Computed values

V4Mn4C (space group P4/mmm, no. 123), (0 0 1) surface plane by DFT-r2SCAN => surface energy 1.81 J/m²